Relaxed structures from a DFT study of interstitial Li at the threading edge (a-type) dislocation in SiC (P63mc)

They can include metastable forms and reference structures, such as a clean host or a free molecule. Learned potentials proposed many of the starting structures, and made any amorphous part.

The defect in the dipole's cell (C240LiSi240, charge -2, net moment 1 μB), relaxed in r2SCAN:
481
Lattice="13.9724 -16.1839 0.0157 16.7774 16.1839 -0.0009 0 0 10.0766" pbc="T T T"
Si 8.993 -8.577 0.011
Si 7.483 -5.978 0.013
Si 10.501 -5.942 0.01
Si 5.957 -3.433 0.006
Si 3.014 -3.271 0.013
Si 8.903 -3.337 0.02
Si 11.846 -3.199 0.009
Si 9.941 -0.525 0.01
Si 23.379 -0.297 0.039
Si 4.043 2.115 0.001
Si 7.646 2.09 0.026
Si 22.564 2.518 0.034
Si 19.818 2.553 0.027
Si 24.183 5.043 0.013
Si 18.185 5.11 0.011
Si 21.185 5.176 0.022
Si 16.62 7.724 0.003
Si 19.654 7.715 0.01
Si 22.725 7.674 0.011
Si 21.203 10.242 0.01
Si 18.176 10.339 0.005
Si 16.818 13.044 0.002
Si 4.815 -0.773 0.079
Si 7.122 -0.812 0.122
Si 19.134 -0.26 0.112
C 14.842 -13.961 1.895
C 10.429 -11.251 1.891
C 13.495 -11.272 1.896
C 16.624 -11.301 1.902
C 8.993 -8.601 1.889
C 12.036 -8.607 1.893
C 15.114 -8.584 1.897
C 18.235 -8.553 1.902
C 21.331 -8.53 1.903
C 7.48 -6.013 1.885
C 10.502 -5.971 1.891
C 13.527 -5.907 1.895
C 16.614 -5.841 1.895
C 19.763 -5.699 1.905
C 22.894 -5.728 1.899
C 5.958 -3.464 1.869
C 8.911 -3.375 1.892
C 3.026 -3.266 1.894
C 11.848 -3.23 1.897
C 14.874 -3.168 1.896
C 24.633 -3.078 1.903
C 17.998 -3.047 1.901
C 21.379 -2.843 1.895
C 7.312 -0.77 1.937
C 4.681 -0.675 1.927
C 10.03 -0.551 1.885
C 1.845 -0.492 1.875
C 12.946 -0.457 1.884
C 15.921 -0.395 1.883
C 26.579 -0.414 1.895
C 29.612 -0.445 1.895
C 23.558 -0.315 1.893
C 18.842 -0.14 1.923
C 4.085 2.112 1.884
C 7.495 2.058 1.904
C 10.77 2.217 1.88
C 13.867 2.3 1.878
C 25.513 2.309 1.881
C 28.523 2.252 1.89
C 16.833 2.404 1.862
C 22.581 2.45 1.895
C 19.762 2.515 1.878
C 5.814 4.821 1.889
C 8.971 4.889 1.896
C 12.097 4.978 1.886
C 15.153 5.039 1.882
C 24.186 5.013 1.888
C 18.167 5.087 1.885
C 21.182 5.112 1.891
C 22.72 7.638 1.886
C 10.465 7.679 1.888
C 13.563 7.698 1.885
C 16.616 7.708 1.886
C 19.654 7.682 1.887
C 21.201 10.214 1.884
C 18.182 10.325 1.887
C 12.06 10.385 1.884
C 15.144 10.371 1.886
C 16.826 13.028 1.888
C 13.776 13.058 1.887
Si 13.216 -14.859 2.525
Si 11.921 -12.161 2.524
Si 15.017 -12.178 2.521
Si 10.497 -9.494 2.527
Si 13.564 -9.492 2.525
Si 16.671 -9.483 2.522
Si 19.789 -9.503 2.521
Si 8.996 -6.864 2.529
Si 5.947 -6.827 2.53
Si 12.027 -6.84 2.527
Si 15.093 -6.782 2.523
Si 18.219 -6.694 2.521
Si 21.326 -6.657 2.523
Si 7.454 -4.293 2.528
Si 4.456 -4.247 2.528
Si 10.419 -4.219 2.531
Si 13.405 -4.121 2.524
Si 16.502 -4.031 2.521
Si 26.144 -4.01 2.53
Si 22.955 -3.875 2.534
Si 19.728 -3.785 2.532
Si 5.99 -1.753 2.539
Si 8.731 -1.629 2.541
Si 3.202 -1.501 2.539
Si 11.557 -1.441 2.521
Si 14.523 -1.376 2.511
Si 17.589 -1.256 2.512
Si 24.961 -1.303 2.525
Si 28.031 -1.348 2.527
Si 5.652 0.996 2.48
Si 9.288 1.171 2.503
Si 2.363 1.26 2.504
Si 12.428 1.318 2.508
Si 15.458 1.388 2.506
Si 23.957 1.447 2.519
Si 26.938 1.355 2.525
Si 18.371 1.535 2.494
Si 4.202 3.924 2.498
Si 7.414 3.888 2.508
Si 10.586 4.018 2.505
Si 13.676 4.089 2.511
Si 25.65 4.07 2.523
Si 16.693 4.156 2.511
Si 19.693 4.229 2.533
Si 22.649 4.176 2.537
Si 8.924 6.726 2.511
Si 24.227 6.747 2.528
Si 12.031 6.78 2.513
Si 15.1 6.808 2.517
Si 18.135 6.824 2.525
Si 21.182 6.825 2.532
Si 19.67 9.407 2.528
Si 10.474 9.506 2.512
Si 13.589 9.482 2.515
Si 16.646 9.464 2.522
Si 15.266 12.143 2.518
Si 18.276 12.076 2.526
Si 17.078 14.804 2.516
Si 21.835 -0.953 2.604
Si 21.132 1.457 2.604
C 13.253 -14.864 4.424
C 11.94 -12.168 4.42
C 15.031 -12.181 4.421
C 10.504 -9.504 4.418
C 13.572 -9.499 4.421
C 16.674 -9.483 4.424
C 19.79 -9.519 4.429
C 8.999 -6.877 4.413
C 12.028 -6.855 4.418
C 5.944 -6.836 4.41
C 15.089 -6.79 4.423
C 18.218 -6.705 4.429
C 21.327 -6.68 4.431
C 4.458 -4.267 4.398
C 7.455 -4.325 4.401
C 10.418 -4.251 4.413
C 13.387 -4.139 4.418
C 16.487 -4.043 4.426
C 22.999 -3.974 4.442
C 26.175 -4.023 4.431
C 19.736 -3.805 4.435
C 5.997 -1.816 4.356
C 8.768 -1.721 4.411
C 3.244 -1.523 4.412
C 11.53 -1.475 4.413
C 14.479 -1.402 4.408
C 28.082 -1.361 4.423
C 17.503 -1.296 4.402
C 22.013 -1.276 4.384
C 25.029 -1.318 4.419
C 5.543 1.087 4.406
C 9.311 1.19 4.402
C 2.38 1.266 4.414
C 12.387 1.307 4.413
C 26.978 1.347 4.42
C 15.398 1.376 4.412
C 23.982 1.418 4.41
C 18.28 1.605 4.393
C 21.093 1.617 4.434
C 7.402 3.84 4.415
C 4.197 3.939 4.407
C 10.577 4.013 4.409
C 13.656 4.076 4.411
C 25.664 4.057 4.418
C 16.664 4.165 4.409
C 22.664 4.192 4.415
C 19.657 4.273 4.411
C 8.918 6.706 4.414
C 24.233 6.748 4.414
C 12.032 6.767 4.413
C 15.093 6.805 4.411
C 18.122 6.835 4.409
C 21.179 6.828 4.409
C 19.67 9.402 4.406
C 10.491 9.472 4.417
C 13.599 9.475 4.413
C 16.651 9.463 4.409
C 15.292 12.134 4.41
C 18.294 12.066 4.405
C 17.125 14.788 4.411
Si 14.863 -13.969 5.043
Si 10.437 -11.264 5.046
Si 13.508 -11.28 5.042
Si 16.632 -11.304 5.036
Si 8.994 -8.608 5.048
Si 12.038 -8.616 5.045
Si 15.116 -8.589 5.041
Si 18.238 -8.566 5.039
Si 21.329 -8.547 5.039
Si 7.477 -6.025 5.05
Si 10.496 -5.984 5.048
Si 13.517 -5.916 5.043
Si 16.61 -5.846 5.041
Si 22.917 -5.773 5.042
Si 19.765 -5.712 5.034
Si 3.057 -3.275 5.039
Si 11.818 -3.245 5.042
Si 14.845 -3.174 5.037
Si 24.657 -3.085 5.041
Si 17.986 -3.045 5.039
Si 21.474 -2.917 5.028
Si 4.803 -0.68 5.01
Si 12.89 -0.471 5.042
Si 15.864 -0.395 5.038
Si 23.553 -0.357 5.002
Si 26.622 -0.426 5.043
Si 18.727 -0.076 4.964
Si 7.49 1.886 5.027
Si 4.071 2.125 5.013
Si 10.758 2.209 5.024
Si 28.547 2.24 5.045
Si 13.835 2.281 5.036
Si 25.516 2.285 5.046
Si 16.782 2.412 5.048
Si 22.574 2.429 5.034
Si 19.715 2.539 5.043
Si 5.822 4.791 5.023
Si 8.951 4.846 5.019
Si 12.085 4.963 5.029
Si 15.137 5.032 5.036
Si 24.192 5.007 5.048
Si 18.145 5.098 5.043
Si 21.176 5.1 5.04
Si 22.718 7.63 5.047
Si 10.468 7.654 5.028
Si 13.563 7.691 5.034
Si 16.613 7.709 5.039
Si 19.653 7.678 5.043
Si 21.205 10.209 5.046
Si 18.193 10.321 5.04
Si 12.072 10.376 5.032
Si 15.156 10.368 5.036
Si 16.859 13.021 5.037
Si 13.809 13.054 5.031
Si 5.969 -3.478 5.053
Si 8.897 -3.414 5.055
Si 7.321 -0.888 5.107
Si 9.963 -0.569 5.052
Si 1.922 -0.5 5.056
Si 29.667 -0.454 5.052
Li 21.068 -0.097 5.617
C 18.967 -0.296 6.838
C 14.86 -13.964 6.938
C 13.501 -11.268 6.933
C 16.623 -11.301 6.932
C 10.437 -11.247 6.932
C 9.003 -8.582 6.929
C 12.037 -8.597 6.932
C 15.114 -8.582 6.935
C 18.234 -8.569 6.939
C 21.331 -8.544 6.94
C 7.483 -6.002 6.925
C 10.492 -5.95 6.93
C 13.519 -5.897 6.933
C 16.614 -5.843 6.938
C 19.755 -5.728 6.938
C 22.885 -5.735 6.946
C 5.949 -3.503 6.915
C 8.864 -3.354 6.925
C 3.039 -3.282 6.91
C 11.812 -3.22 6.927
C 14.858 -3.162 6.929
C 18 -3.06 6.938
C 24.61 -3.063 6.941
C 21.329 -2.862 6.945
C 5.119 -0.791 6.893
C 6.76 -0.842 6.947
C 9.8 -0.552 6.938
C 2.034 -0.508 6.939
C 12.864 -0.465 6.928
C 15.902 -0.406 6.921
C 26.612 -0.418 6.933
C 29.684 -0.45 6.94
C 23.557 -0.329 6.908
C 4.092 2.119 6.923
C 7.575 2.071 6.932
C 10.792 2.229 6.925
C 28.541 2.25 6.934
C 13.868 2.297 6.927
C 25.519 2.304 6.933
C 16.855 2.376 6.931
C 22.627 2.545 6.91
C 19.731 2.587 6.922
C 5.825 4.797 6.926
C 8.987 4.896 6.917
C 12.104 4.986 6.922
C 15.159 5.037 6.925
C 18.154 5.119 6.923
C 24.205 5.051 6.928
C 21.18 5.168 6.912
C 10.467 7.681 6.925
C 13.566 7.705 6.925
C 16.613 7.725 6.923
C 19.647 7.706 6.92
C 22.723 7.665 6.924
C 21.196 10.22 6.92
C 18.184 10.334 6.92
C 12.057 10.396 6.927
C 15.148 10.384 6.924
C 16.85 13.032 6.921
C 13.786 13.066 6.922
Si 19.51 -2.059 7.548
Si 9.111 3.079 7.544
Si 7.384 5.773 7.546
Si 10.512 5.857 7.548
Si 16.518 -13.107 7.565
Si 13.354 -13.047 7.565
Si 11.987 -10.368 7.565
Si 15.08 -10.385 7.562
Si 18.228 -10.428 7.56
Si 8.96 -10.317 7.57
Si 7.486 -7.714 7.57
Si 10.518 -7.704 7.568
Si 13.564 -7.687 7.563
Si 16.662 -7.664 7.561
Si 19.778 -7.6 7.56
Si 22.875 -7.584 7.566
Si 5.956 -5.179 7.57
Si 8.959 -5.093 7.573
Si 11.963 -5.003 7.563
Si 15.022 -4.96 7.56
Si 18.135 -4.876 7.559
Si 24.491 -4.862 7.563
Si 21.318 -4.759 7.563
Si 4.579 -2.491 7.553
Si 7.33 -2.54 7.583
Si 10.237 -2.329 7.564
Si 13.25 -2.254 7.559
Si 16.325 -2.191 7.558
Si 26.262 -2.19 7.564
Si 23.088 -2.076 7.568
Si 3.757 0.338 7.565
Si 8.062 0.321 7.592
Si 0.564 0.448 7.558
Si 11.221 0.451 7.562
Si 14.284 0.518 7.563
Si 25.168 0.54 7.562
Si 28.215 0.481 7.568
Si 17.287 0.611 7.552
Si 20.083 0.921 7.606
Si 22.35 0.862 7.587
Si 5.838 2.918 7.556
Si 12.27 3.192 7.553
Si 27.071 3.173 7.566
Si 15.309 3.261 7.564
Si 24.125 3.32 7.571
Si 18.246 3.392 7.575
Si 21.192 3.475 7.569
Si 13.609 5.918 7.555
Si 16.639 5.974 7.562
Si 19.658 5.99 7.567
Si 22.712 5.951 7.57
Si 21.189 8.509 7.566
Si 12.018 8.596 7.552
Si 15.098 8.613 7.557
Si 18.143 8.591 7.561
Si 19.73 11.16 7.561
Si 13.636 11.286 7.553
Si 16.707 11.263 7.557
Si 18.427 13.903 7.557
Si 15.385 13.961 7.553
C 5.96 -5.152 9.445
C 4.525 -2.48 9.438
C 3.568 0.371 9.436
C 8.29 0.373 9.45
C 11.337 0.476 9.444
C 14.377 0.536 9.448
C 17.435 0.611 9.433
C 12.313 3.213 9.449
C 15.354 3.278 9.442
C 24.091 3.316 9.446
C 18.296 3.385 9.442
C 21.2 3.512 9.436
C 13.624 5.931 9.449
C 16.655 5.976 9.448
C 19.664 6.005 9.446
C 22.716 5.967 9.447
C 21.194 8.521 9.448
C 18.14 8.598 9.449
C 13.62 11.294 9.45
C 18.377 13.915 9.449
C 15.339 13.969 9.449
C 14.441 -15.723 9.458
C 16.484 -13.094 9.466
C 13.319 -13.035 9.46
C 11.974 -10.359 9.457
C 15.068 -10.376 9.463
C 18.225 -10.425 9.468
C 8.948 -10.313 9.452
C 7.489 -7.701 9.45
C 10.52 -7.699 9.456
C 13.565 -7.677 9.46
C 16.663 -7.658 9.463
C 19.775 -7.59 9.468
C 22.876 -7.576 9.469
C 8.979 -5.084 9.456
C 11.981 -4.989 9.459
C 15.038 -4.948 9.459
C 18.145 -4.866 9.463
C 24.48 -4.855 9.465
C 21.315 -4.758 9.47
C 7.403 -2.518 9.452
C 10.295 -2.308 9.456
C 13.303 -2.238 9.456
C 16.375 -2.178 9.459
C 26.218 -2.184 9.465
C 23.04 -2.08 9.471
C 19.564 -2.047 9.478
C 28.139 0.491 9.458
C 25.051 0.554 9.454
C 22.043 0.839 9.459
C 20.406 0.869 9.464
C 5.836 2.887 9.459
C 9.15 3.108 9.456
C 27.039 3.186 9.451
C 7.385 5.781 9.455
C 10.526 5.874 9.453
C 12.018 8.606 9.451
C 15.097 8.619 9.45
C 19.715 11.165 9.451
C 16.69 11.272 9.451
Si 14.815 -13.958 10.083
Si 13.482 -11.262 10.082
Si 16.609 -11.297 10.082
Si 10.417 -11.239 10.084
Si 12.032 -8.59 10.083
Si 15.11 -8.574 10.08
Si 18.234 -8.563 10.08
Si 21.331 -8.535 10.082
Si 13.529 -5.884 10.081
Si 16.623 -5.83 10.077
Si 19.756 -5.724 10.083
Si 22.881 -5.724 10.08
Si 14.891 -3.142 10.081
Si 18.031 -3.039 10.081
Si 24.581 -3.049 10.086
Si 21.32 -2.881 10.084
Si 1.914 -0.494 10.07
Si 12.95 -0.443 10.078
Si 16.006 -0.381 10.079
Si 26.517 -0.403 10.087
Si 29.606 -0.439 10.086
Si 10.843 2.242 10.07
Si 13.925 2.311 10.071
Si 25.469 2.314 10.081
Si 28.494 2.257 10.082
Si 16.922 2.379 10.068
Si 5.827 4.795 10.066
Si 9.003 4.911 10.072
Si 12.124 4.997 10.071
Si 15.181 5.045 10.074
Si 10.472 7.691 10.068
Si 13.569 7.713 10.072
Si 12.047 10.406 10.069
Si 15.138 10.39 10.075
Si 13.753 13.078 10.073

The defect in the dipole's cell (C240LiSi240, charge +2, net moment 1 μB), relaxed in r2SCAN:
481
Lattice="13.9724 -16.1839 0.0157 16.7774 16.1839 -0.0009 0 0 10.0766" pbc="T T T"
Si 14.8 -13.965 0.016
Si 13.468 -11.27 0.015
Si 16.599 -11.308 0.014
Si 10.403 -11.243 0.016
Si 8.988 -8.572 0.012
Si 12.024 -8.595 0.011
Si 7.482 -5.971 0.008
Si 10.498 -5.942 0.008
Si 3.007 -3.266 0.009
Si 8.902 -3.332 0.01
Si 24.582 -3.069 0.021
Si 21.323 -2.929 0.012
Si 9.949 -0.528 0.006
Si 26.498 -0.414 0.023
Si 29.59 -0.443 0.017
Si 4.039 2.108 0.013
Si 7.646 2.093 0.023
Si 28.473 2.25 0.018
Si 25.442 2.305 0.023
Si 22.535 2.531 0.044
Si 19.808 2.587 0.009
Si 24.172 5.056 0.014
Si 21.178 5.215 0.016
Si 19.645 7.738 0.005
Si 22.723 7.694 0.009
Si 21.198 10.253 0.005
Si 18.168 10.351 0.003
Si 16.809 13.047 0.004
Si 13.747 13.072 0.003
Si 4.807 -0.769 0.078
Si 7.115 -0.803 0.113
Si 19.14 -0.258 0.051
Si 23.339 -0.312 0.053
C 16.817 2.423 1.839
C 14.824 -13.968 1.906
C 10.403 -11.262 1.9
C 13.477 -11.281 1.904
C 16.615 -11.314 1.911
C 8.986 -8.602 1.89
C 12.026 -8.613 1.897
C 15.107 -8.593 1.903
C 18.227 -8.569 1.908
C 21.328 -8.546 1.91
C 7.481 -6.008 1.879
C 10.499 -5.97 1.889
C 13.526 -5.911 1.896
C 16.615 -5.848 1.898
C 22.897 -5.769 1.905
C 19.755 -5.733 1.912
C 5.957 -3.469 1.852
C 8.91 -3.37 1.884
C 3.021 -3.259 1.89
C 11.853 -3.23 1.894
C 14.887 -3.17 1.893
C 18.019 -3.05 1.896
C 24.612 -3.089 1.915
C 21.387 -2.956 1.912
C 7.306 -0.764 1.935
C 4.678 -0.676 1.928
C 10.039 -0.55 1.884
C 1.83 -0.492 1.879
C 12.975 -0.461 1.882
C 15.98 -0.392 1.866
C 26.516 -0.422 1.909
C 29.58 -0.446 1.903
C 23.402 -0.341 1.932
C 4.091 2.1 1.9
C 7.498 2.055 1.904
C 10.775 2.207 1.89
C 28.484 2.243 1.904
C 13.878 2.293 1.874
C 25.443 2.29 1.905
C 22.511 2.454 1.948
C 19.703 2.627 1.88
C 5.812 4.812 1.895
C 8.974 4.881 1.9
C 12.101 4.968 1.887
C 15.149 5.043 1.875
C 24.169 5.015 1.889
C 18.14 5.13 1.87
C 21.172 5.153 1.883
C 10.467 7.665 1.892
C 13.558 7.697 1.885
C 16.602 7.727 1.881
C 19.644 7.702 1.881
C 22.719 7.654 1.883
C 21.197 10.221 1.877
C 18.172 10.337 1.884
C 12.052 10.381 1.89
C 15.132 10.38 1.887
C 16.813 13.034 1.89
C 13.759 13.06 1.893
C 18.968 -0.097 1.956
Si 13.191 -14.862 2.534
Si 11.902 -12.167 2.534
Si 15.003 -12.187 2.529
Si 10.487 -9.497 2.531
Si 13.554 -9.499 2.531
Si 16.661 -9.498 2.529
Si 19.782 -9.516 2.527
Si 8.994 -6.861 2.527
Si 5.945 -6.809 2.526
Si 12.023 -6.844 2.527
Si 15.087 -6.792 2.526
Si 18.206 -6.722 2.527
Si 21.322 -6.692 2.529
Si 7.454 -4.291 2.517
Si 4.449 -4.242 2.518
Si 10.42 -4.218 2.522
Si 13.407 -4.125 2.522
Si 16.502 -4.042 2.522
Si 22.969 -3.953 2.526
Si 26.142 -4.016 2.537
Si 19.721 -3.863 2.532
Si 5.981 -1.766 2.513
Si 8.733 -1.627 2.52
Si 3.191 -1.498 2.537
Si 11.572 -1.444 2.517
Si 14.554 -1.381 2.505
Si 17.604 -1.268 2.496
Si 24.9 -1.31 2.533
Si 27.998 -1.349 2.536
Si 5.693 0.985 2.475
Si 9.279 1.167 2.504
Si 2.356 1.257 2.51
Si 12.436 1.312 2.506
Si 26.895 1.349 2.535
Si 15.461 1.388 2.496
Si 23.883 1.419 2.539
Si 18.329 1.62 2.477
Si 4.198 3.914 2.504
Si 7.414 3.89 2.501
Si 10.589 4.011 2.508
Si 13.677 4.086 2.507
Si 25.625 4.065 2.533
Si 16.682 4.184 2.502
Si 22.629 4.231 2.535
Si 19.663 4.336 2.515
Si 8.925 6.714 2.516
Si 12.033 6.771 2.515
Si 15.094 6.816 2.514
Si 24.221 6.763 2.528
Si 18.118 6.863 2.517
Si 21.176 6.871 2.526
Si 19.661 9.429 2.523
Si 10.481 9.481 2.516
Si 13.586 9.481 2.518
Si 16.636 9.48 2.52
Si 15.257 12.149 2.521
Si 18.267 12.087 2.524
Si 17.059 14.808 2.52
Si 21.76 -1.21 2.65
Si 21.004 1.683 2.69
C 20.252 -0.087 2.831
C 5.958 -1.856 4.329
C 13.227 -14.865 4.433
C 11.919 -12.174 4.429
C 15.02 -12.189 4.429
C 10.492 -9.509 4.423
C 13.563 -9.506 4.426
C 16.668 -9.498 4.431
C 19.786 -9.526 4.436
C 8.996 -6.875 4.41
C 12.023 -6.856 4.418
C 5.942 -6.819 4.405
C 15.087 -6.796 4.426
C 18.211 -6.723 4.434
C 21.324 -6.696 4.438
C 4.441 -4.271 4.389
C 7.455 -4.322 4.393
C 10.417 -4.244 4.405
C 13.39 -4.138 4.416
C 16.495 -4.044 4.426
C 22.992 -3.971 4.443
C 26.162 -4.021 4.438
C 19.73 -3.843 4.441
C 8.758 -1.702 4.401
C 3.233 -1.519 4.411
C 11.533 -1.47 4.411
C 14.514 -1.399 4.402
C 28.053 -1.358 4.431
C 17.58 -1.288 4.374
C 24.985 -1.315 4.43
C 5.643 1.062 4.418
C 9.265 1.171 4.42
C 2.391 1.262 4.421
C 12.407 1.303 4.411
C 26.91 1.344 4.432
C 15.471 1.372 4.398
C 23.835 1.419 4.43
C 18.433 1.605 4.376
C 4.203 3.924 4.414
C 7.407 3.864 4.415
C 10.581 4.001 4.412
C 13.671 4.068 4.407
C 25.632 4.054 4.429
C 16.692 4.155 4.4
C 22.636 4.239 4.411
C 19.683 4.317 4.394
C 8.921 6.701 4.419
C 12.032 6.759 4.414
C 15.097 6.799 4.408
C 18.122 6.845 4.402
C 24.222 6.757 4.415
C 21.174 6.871 4.404
C 19.658 9.418 4.4
C 10.486 9.472 4.422
C 13.594 9.472 4.415
C 16.644 9.469 4.407
C 15.281 12.139 4.413
C 18.283 12.076 4.403
C 17.11 14.793 4.416
C 22.045 -1.341 4.462
Si 18.905 -0.123 4.828
Si 16.624 -11.319 5.044
Si 12.032 -8.62 5.049
Si 15.11 -8.6 5.047
Si 18.228 -8.585 5.047
Si 21.328 -8.567 5.049
Si 7.479 -6.022 5.046
Si 10.494 -5.984 5.046
Si 13.515 -5.921 5.044
Si 16.605 -5.859 5.045
Si 19.754 -5.761 5.047
Si 5.953 -3.514 5.048
Si 8.898 -3.423 5.05
Si 3.046 -3.272 5.037
Si 11.821 -3.246 5.041
Si 14.848 -3.18 5.036
Si 17.989 -3.06 5.038
Si 4.793 -0.694 5.004
Si 12.906 -0.476 5.039
Si 15.912 -0.402 5.023
Si 7.491 2.012 5.04
Si 4.095 2.114 5.027
Si 10.756 2.202 5.034
Si 13.862 2.28 5.031
Si 16.857 2.406 5.041
Si 19.816 2.623 5.027
Si 5.812 4.797 5.032
Si 8.966 4.855 5.027
Si 12.092 4.954 5.03
Si 15.146 5.027 5.032
Si 18.142 5.119 5.041
Si 21.172 5.176 5.05
Si 10.469 7.645 5.034
Si 13.562 7.686 5.035
Si 16.607 7.718 5.037
Si 19.641 7.706 5.042
Si 22.718 7.658 5.048
Si 21.195 10.213 5.043
Si 18.182 10.334 5.038
Si 12.069 10.37 5.039
Si 15.149 10.371 5.039
Si 16.849 13.027 5.04
Si 13.802 13.054 5.04
Si 14.858 -13.971 5.053
Si 10.426 -11.265 5.056
Si 13.497 -11.286 5.051
Si 8.993 -8.602 5.051
Si 22.91 -5.8 5.056
Si 24.657 -3.095 5.056
Si 21.426 -3.046 5.064
Si 7.274 -1.027 5.101
Si 9.964 -0.566 5.062
Si 1.911 -0.499 5.061
Si 29.652 -0.452 5.061
Si 26.605 -0.425 5.06
Si 23.558 -0.342 5.066
Si 28.52 2.241 5.057
Si 25.466 2.298 5.069
Si 22.509 2.536 5.051
Si 24.19 5.031 5.06
Li 21.191 -0.825 6.217
C 19.049 -0.331 6.774
C 14.848 -13.969 6.947
C 10.42 -11.254 6.941
C 13.488 -11.276 6.94
C 16.616 -11.311 6.94
C 8.995 -8.581 6.93
C 12.029 -8.603 6.936
C 15.107 -8.592 6.94
C 18.228 -8.583 6.946
C 21.329 -8.557 6.947
C 7.482 -5.995 6.919
C 10.49 -5.95 6.927
C 13.516 -5.904 6.934
C 16.609 -5.855 6.941
C 19.749 -5.749 6.947
C 5.952 -3.495 6.908
C 8.87 -3.351 6.915
C 3.038 -3.274 6.907
C 11.814 -3.223 6.925
C 14.859 -3.171 6.927
C 17.992 -3.079 6.937
C 5.132 -0.78 6.878
C 6.773 -0.807 6.89
C 9.811 -0.552 6.939
C 2.03 -0.507 6.943
C 12.882 -0.472 6.925
C 29.67 -0.452 6.948
C 15.936 -0.422 6.908
C 26.589 -0.424 6.949
C 23.535 -0.343 6.944
C 4.097 2.114 6.93
C 7.583 2.087 6.937
C 10.802 2.223 6.929
C 28.517 2.243 6.945
C 13.891 2.286 6.919
C 16.891 2.36 6.918
C 19.776 2.585 6.89
C 22.595 2.556 6.905
C 5.824 4.791 6.934
C 8.993 4.894 6.922
C 12.112 4.978 6.922
C 15.17 5.03 6.918
C 18.162 5.123 6.915
C 24.191 5.055 6.936
C 21.176 5.191 6.915
C 10.469 7.674 6.929
C 13.567 7.7 6.925
C 16.612 7.729 6.919
C 19.641 7.722 6.916
C 22.719 7.68 6.921
C 21.193 10.231 6.915
C 18.178 10.345 6.918
C 12.053 10.389 6.932
C 15.143 10.385 6.925
C 16.844 13.036 6.923
C 13.778 13.063 6.929
C 22.879 -5.746 6.955
C 24.605 -3.076 6.953
C 21.312 -2.886 6.967
C 25.484 2.295 6.95
Si 4.579 -2.487 7.548
Si 17.321 0.588 7.52
Si 18.258 3.398 7.547
Si 13.341 -13.052 7.575
Si 16.51 -13.113 7.574
Si 11.978 -10.373 7.573
Si 15.071 -10.395 7.569
Si 18.22 -10.44 7.57
Si 8.956 -10.311 7.577
Si 7.486 -7.704 7.569
Si 10.515 -7.704 7.569
Si 13.558 -7.696 7.567
Si 16.653 -7.68 7.567
Si 19.771 -7.628 7.569
Si 5.955 -5.175 7.566
Si 8.961 -5.094 7.57
Si 11.963 -5.008 7.563
Si 15.016 -4.973 7.561
Si 18.125 -4.903 7.562
Si 24.491 -4.883 7.574
Si 21.308 -4.805 7.583
Si 7.342 -2.545 7.571
Si 10.245 -2.332 7.564
Si 13.253 -2.262 7.557
Si 16.321 -2.21 7.554
Si 26.263 -2.2 7.578
Si 19.476 -2.105 7.57
Si 23.112 -2.113 7.607
Si 3.753 0.341 7.57
Si 8.09 0.335 7.587
Si 0.555 0.445 7.566
Si 11.237 0.448 7.565
Si 14.302 0.51 7.553
Si 25.162 0.531 7.595
Si 28.205 0.476 7.581
Si 20.105 0.917 7.576
Si 22.36 0.881 7.609
Si 5.832 2.922 7.571
Si 9.124 3.086 7.556
Si 12.281 3.187 7.552
Si 27.056 3.17 7.58
Si 15.323 3.256 7.55
Si 24.114 3.332 7.58
Si 21.191 3.514 7.587
Si 7.383 5.762 7.554
Si 10.519 5.851 7.553
Si 13.612 5.914 7.552
Si 16.636 5.981 7.556
Si 19.651 6.016 7.566
Si 22.711 5.978 7.575
Si 21.184 8.525 7.564
Si 8.901 8.577 7.558
Si 12.019 8.588 7.556
Si 15.093 8.615 7.557
Si 18.135 8.606 7.559
Si 19.725 11.169 7.559
Si 13.633 11.282 7.558
Si 16.7 11.269 7.558
Si 18.421 13.906 7.559
Si 15.38 13.96 7.56
C 7.487 -7.694 9.447
C 5.958 -5.148 9.437
C 4.521 -2.474 9.431
C 7.4 -2.504 9.435
C 3.561 0.368 9.438
C 8.291 0.374 9.442
C 11.35 0.47 9.446
C 14.399 0.526 9.441
C 17.467 0.591 9.427
C 12.323 3.203 9.449
C 15.363 3.272 9.43
C 18.298 3.393 9.42
C 21.192 3.537 9.444
C 13.626 5.926 9.446
C 16.65 5.984 9.439
C 19.656 6.021 9.441
C 22.711 5.982 9.447
C 21.189 8.53 9.445
C 15.09 8.622 9.448
C 18.132 8.608 9.446
C 19.71 11.171 9.448
C 18.368 13.916 9.449
C 14.424 -15.727 9.465
C 16.477 -13.104 9.477
C 13.298 -13.045 9.47
C 11.958 -10.368 9.465
C 15.057 -10.388 9.471
C 18.219 -10.437 9.476
C 8.936 -10.314 9.457
C 10.513 -7.699 9.457
C 13.558 -7.686 9.464
C 16.658 -7.67 9.469
C 19.77 -7.608 9.476
C 22.873 -7.593 9.475
C 8.978 -5.078 9.451
C 11.98 -4.992 9.458
C 15.037 -4.957 9.46
C 18.144 -4.88 9.465
C 24.472 -4.867 9.473
C 21.309 -4.784 9.481
C 10.299 -2.308 9.452
C 13.309 -2.244 9.454
C 16.38 -2.192 9.454
C 26.202 -2.192 9.475
C 19.564 -2.056 9.489
C 23.022 -2.097 9.493
C 25.013 0.539 9.484
C 28.112 0.483 9.471
C 20.402 0.895 9.458
C 22.031 0.855 9.468
C 5.836 2.883 9.468
C 9.159 3.104 9.464
C 27.007 3.175 9.467
C 24.061 3.313 9.464
C 7.385 5.769 9.461
C 10.531 5.866 9.456
C 12.016 8.6 9.454
C 13.611 11.292 9.454
C 16.681 11.277 9.451
C 15.326 13.967 9.454
Si 16.921 2.384 10.04
Si 15.101 -8.586 10.086
Si 18.224 -8.581 10.086
Si 21.328 -8.553 10.088
Si 13.524 -5.893 10.082
Si 16.614 -5.847 10.08
Si 19.745 -5.756 10.088
Si 22.884 -5.754 10.085
Si 5.953 -3.43 10.067
Si 11.849 -3.205 10.083
Si 14.889 -3.157 10.077
Si 18.022 -3.065 10.078
Si 1.901 -0.496 10.072
Si 12.962 -0.453 10.074
Si 16.013 -0.398 10.056
Si 10.849 2.236 10.076
Si 13.931 2.304 10.064
Si 5.822 4.788 10.073
Si 9.007 4.905 10.077
Si 12.128 4.99 10.071
Si 15.18 5.048 10.066
Si 18.175 5.134 10.071
Si 10.475 7.679 10.073
Si 13.568 7.711 10.072
Si 16.613 7.737 10.075
Si 12.047 10.397 10.074
Si 15.133 10.393 10.076
